Simulation summary

r2SCAN run on amorphous In-Ga-Zn-O (In:Ga:Zn = 1:1:4), O atom (bonded to 1 Ga and 3 Zn; 3.00 Å from the defect) at an O vacancy holding two H (charge 0; as two H on metals; the missing O was bonded to 1 Ga and 2 Zn; nearest metals Zn at 1.8 Å, Zn at 1.9 Å, Ga at 2.4 Å, Zn at 3.3 Å and Ga at 3.3 Å) (remark: such values missed their lab check; a learned potential made the glass) finished: nuclear quadrupole coupling constant C_Q of ¹⁷O = 2.32 MHz, EFG tensor asymmetry = 0.61
r²SCAN+rVV10//rev-vdW-DF2 run on Br-transfer step from adsorbed SiBr3 to the Mo(111) surface, SiBr3* → SiBr2* + Br* (remark: not checked against measurements) finished: ΔE of reaction with adsorbates at infinite separation = -1.05 eV